Computed values

non-crystalline InGaZnO₄, 10 non-hydroxyl O atoms (those within 4 Å of the defect) at interstitial H (charge +1; as a hydroxyl; nearest metals Zn at 2.3 Å, In at 2.5 Å, In at 2.6 Å, Ga at 2.8 Å and Zn at 3.0 Å) by r²SCAN (remark: not checked against measurements; a learned potential made the glass; without the cell's charged background, about 0.2 eV higher per unit of positive charge) -> site-averaged initial-state O 1s CLBE shift relative to the same sites without the defect 0.16 eV